Computed values

DD-PBE0 on HSE06 geometries predicts that gold at the silicon position (Au_Si) in α-quartz SiO2 in P3221 (defect charge -2, electron spin 1/2, point symmetry ~C1) has an integrated spin density summed over all Au sites of 0.66 electrons, an integrated spin density summed over all O sites of 0.33 electrons and an integrated spin density summed over all Si sites of 0.01 electrons.

r²SCAN on HSE06 geometries gives interstitial Au in monoclinic HfO2 in P21/c (charge 0, spin 1/2, about C1 symmetry) (remark: this charge is never the stable one) an integrated spin density summed over all Au sites of 0.28 electrons, an integrated spin density summed over all Hf sites of 0.17 electrons and an integrated spin density summed over all O sites of 0.55 electrons.

DD-PBE0 on HSE06 geometries predicts that substitutional gold (Au_Si) in diamond cubic Si (defect charge 0, electron spin 1/2, point symmetry ~C1) (remark: not the lowest state that a search found; the ground state is unsure) has an integrated spin density summed over all Au sites of 0.16 electrons and an integrated spin density summed over all Si sites of 0.84 electrons.

r²SCAN on HSE06 geometries predicts that gold at the zinc position (Au_Zn) in wurtzite ZnO in P63mc (q = +2, S = 1/2, approximate Cs symmetry) has an integrated spin density summed over all Au sites of 0.18 electrons, an integrated spin density summed over all O sites of 0.74 electrons and an integrated spin density summed over all Zn sites of 0.09 electrons.